Crystal	Space group	Method	Atomic volume [Å^3/atom]
CeNbN3	P21/m	r²SCAN	16